Simulation summary

Task: estimate the PW6B95-D3(BJ)//ωB97X-D3(BJ) result for the gas-phase ligand exchange Rh(EtCp)(CO)2 + AlH3 → RhH(CO)2 + AlH2(EtCp) (remark: not checked against measurements).
Answer: TS enthalpy at 298 K relative to separated reactants (singlet pathway, step 1 of 2) 6.3 kJ mol⁻¹